First-principles data

Compound, Space group, Method, me* [m0]
orthorhombic Au₂Cs₄AsP, Amm2, TM, 0.36
Mg2Sn2P3Sb, C2, PBEsol, 0.11